Calculated properties

| compound | symmetry | case | functional | remark | result |
|---|---|---|---|---|---|
| reaction CH3C* + O* → CH2C* + OH* on the Rh(111) surface | - | - | RPBE//rev-vdW-DF2 | - | activation barrier from the separately adsorbed reactants 1.58 eV |
| a single Au adatom on bare θ-TaN(0001), ending in Ta | - | unreacted with the surface | r2SCAN+rVV10 | this method missed its lab check; the program warned about an electronic state; the slab's magnetism may be an artefact | binding energy against the free atom (positive if bound) 4.72 eV |
| sapphire (Al2O3) | - | H_i–Zr_Al, C3-symmetric defect with net charge -2 | PBEsol at r2SCAN's lattice | - | bond length H-Al (at the defect) 1.649 Å |
| alpha-quartz SiO2 | P3221 | C on Si's site, charge +1, C1 symmetry, local vibrational mode: the highest of 2 | r2SCAN | its lab check passed, but had no case like this | isotope shift of the harmonic wavenumber (¹³C in place of ¹²C at the defect's C) -39.8 cm-1; isotope shift of the harmonic wavenumber (¹⁸O in place of ¹⁶O at an O 1.27 Å from the defect's C) -13.4 cm-1 |
| BH3/TiN(100) adsorption system with a bare substrate | - | molecularly adsorbed at 0.86 per nm² | r2SCAN+rVV10 in VASP | this method missed its lab check; counts from the monomer, though the vapour can be largely dimers | adsorption energy (negative if bound) -2.49 eV |
| bromellite (BeO) | - | Mo_i | r2SCAN with HSE06 band edges | a lower state may be missing; an unsure finite-size correction; such peaks were too low in GaN | emission peak if radiative (electron capture at charge +2) 3.68 eV |
| gas-phase addition reaction of MoOF4 with BH3 giving MoH(BH2O)F4 | - | - | ωB97M-V//ωB97X-D3(BJ) | not checked against measurements | transition-state enthalpy at 298 K (relative to the separated reactants, singlet path, step 1 of 2) 12.3 kJ/mol |
| fifth intermediate in the aqueous cleavage of the Si-N bond of Si(NH2)3-NHSiH3 (a cluster model of silicon nitride) by acid hydrolysis with H3O⁺ | - | 3 further explicit waters, etchant at 1 mol/L, associative path; at this point: adduct | ωB97M-V/SMD//B3LYP-D4 | - | Si-N Wiberg bond order (bond to the leaving group) 0.49; intrinsic atomic orbital charge on the central Si 1.74 e; intrinsic atomic orbital charge on the leaving N -0.96 e |
| gaseous AlCl2(Me-amd) | - | name: dichloro(N,N'-dimethylacetamidinato)aluminium | binary-encounter-Bethe (BEB) theory on Hartree-Fock orbitals with an ωB97M-V threshold | not checked against measurements | peak total electron-impact ionization cross section 21.8 Å²; electron energy at the peak of the ionization cross section 74 eV |
| surface reaction Ru(CH3CH(CH2)CH3)Cl(CO)3(ads) + H(ads) → RuCl(CO)3(ads) + CH3CH(CH3)CH3(ads) on aluminum-terminated RuAl(100) | - | - | rev-vdW-DF2 | this method puts whole depositions too far uphill | reaction energy (each species adsorbed separately) -0.94 eV |
| gaseous Co(OAc)⁻ | - | quartet, rearranged, anion of: (acetato)cobalt | ωB97X-D3(BJ) | - | Hirshfeld charge on the Co atom -0.38 e; Hirshfeld spin population on the Co atom 2.93 |
| polar orthorhombic ZrO2 | - | C_O, at the 4a Wyckoff position with 3 Zr + 1 O neighbours, average distance 2.23 Å | r2SCAN with HSE06 band edges | a charge may not be stable; such peaks were too low in GaN | emission peak if radiative (hole capture at charge +2) 1.57 eV |
| orthorhombic Ta3N5 | - | Co_i | r2SCAN with HSE06 band edges | a lower state may be missing | lowest stable charge 0.00 e |
| a-InGaZnO (In:Ga:Zn = 1:1:2) with one O atom replaced by N | - | O site, d(O–Zn) = 1.97, 2.07 Å and d(O–In) = 2.13, 2.29 Å in the pristine structure | DD-PBE0 | a learned potential made the glass; not checked against measurements, and a related check on crystals missed; a single hole may be bound too weakly; one site in one model | transition level below conduction band (+1/0) 1.53 eV; transition level below conduction band (0/-1) 1.42 eV; transition level above valence band (+1/0) 1.88 eV; transition level above valence band (0/-1) 1.99 eV |
| WF6 adsorbed on GaN(0001), with OH on three in four of the top Ga atoms and H2O on the rest | - | coverage 0.95 per nm², intact | r2SCAN+rVV10 | the slab has an unscreened polarization field; the surface is metastable, as it has a lower form; a bond of the surface opens | shortest bond from adsorbate W to surface O 1.81 Å; shortest hydrogen bond (O-H···F, from the surface's H to the acceptor) 1.51 Å; largest change in W-F bond length on adsorption 0.126 Å |
| amorphous Ga-Zn mixed oxide with a molar Ga-to-Zn ratio of 1:1 | - | Zn atom (bonded to 4 O; 3.14 Å from the defect) at interstitial H (charge -1; as a hydroxyl; nearest metals Ga at 2.4 Å, Zn at 2.4 Å, Zn at 2.7 Å, Zn at 3.1 Å and Zn at 3.2 Å) | r2SCAN | not checked against measurements; a learned potential made the glass; metals trap two of the electrons, and in HSE06 such forms are almost never as stable as charge +1; includes a lasting rearrangement of the glass; without the cell's charged background, about 0.2 eV higher per unit of positive charge; with the core hole its sign may differ | initial-state Zn 1s binding-energy shift (relative to its element's mean in the defect-free film) 0.00 eV; initial-state Zn 1s binding-energy shift (relative to the same atom without the defect) -0.24 eV |
| bare Cu(111) | - | reaction C2H5S* + H2O → EtSH + OH* at a full inhibitor layer of ethanethiol (bound by EtSH → C2H5S* + ½ H2; 6.1 per nm²), 1.48 nm² cell | rev-vdW-DF2//r2SCAN+rVV10 | r2SCAN+rVV10 missed its lab check on layers' densities and losses | reaction energy (from the separated reactants to the adsorbed products) 0.90 eV; reaction energy (from the separated reactants to the separated products) 1.71 eV; reaction energy (from the separated reactants to the separated products, with the surface annealed) 1.24 eV; desorption energy of the gaseous product 0.81 eV |
| Ca and Zr co-doped wurtzite AlN (16.7% and 16.7% of cation sites, respectively) | - | film orientation (0001), +3% biaxial strain, Al32Ca8Zr8N48 simulation cell, one quasi-random structure | r2SCAN+rVV10 | - | mean Born effective charge of N (perpendicular to c) -2.75 e; mean Born effective charge of N (along c) -2.94 e |
| Al3Sc | Pm-3m | free-standing 1.31 nm diameter [111] nanowire, 56 atoms/cell, cell formula Al42Sc14, 300 K, I ∥ wire axis | PBEsol on rescaled r2SCAN geometries | not checked against measurements | ballistic conductance 3.51 G₀; ballistic conductance per cross-sectional area 0.203 ×10¹⁵ S/m²; ratio to the bulk's ballistic conductance per area 0.369; ratio to the bulk's conductivity (at the same constant relaxation time) 0.100 |
| gas-phase reaction Ru(CH2CHCH2)2(cod) → RuH(CH2CHCH2)(cod) + CH2CCH2 | - | cod: 1,5-cyclooctadiene | r2SCAN+rVV10//PBE0-D3(BJ) | not checked against measurements | reaction enthalpy at 298 K 228.2 kJ/mol |
| Pt | Fm-3m | Fe on Pt's site at the intrinsic stacking fault on (111) | RPBE on r2SCAN geometries | not checked against measurements | segregation energy (on the site nearest the fault plane, negative if bound) 0.011 eV; segregation energy (on the lowest site near the fault, negative if bound) -0.028 eV |
| reaction C2H2* + O* → CHC* + OH* on the Ru(10-11) surface | - | - | optB88-vdW//rev-vdW-DF2 | the same calculation in rev-vdW-DF2 missed its lab check | activation barrier from the separately adsorbed reactants 1.32 eV |
| GaAs | F-43m | Tl on Ga's site at the antiphase boundary on (110), after in-plane rigid-body translation from the ideal structure, charge state 0, relative to the same site in the bulk | PBEsol on rescaled r2SCAN geometries (VASP) | not checked against measurements; the reference site may not be converged | site energy (0.9 Å from the fault's middle, beside 1 Ga and 3 As) -0.166 eV; site energy (3.0 Å from the fault's middle, beside 4 As) -0.074 eV |
| (0001) face of beta-Si3N4 bearing 6.0 NH2 and 6.0 NH species per square nanometre | - | W atom (in F5H5HfN3W; bonded to N and 5 F) of the adsorbed product of the step Hf-N-H* + WF6 → Hf-N-WF5* + HF (earlier: HfCl4 binds at N-H and loses Cl as HCl, then NH3 replaces the grafted group's Cl with NH2, releasing HCl (three times)), surface coverage 0.67 nm⁻² | r2SCAN on r2SCAN+rVV10 geometries | the product may have lower forms | Bader charge of W (ground state) 3.02 e |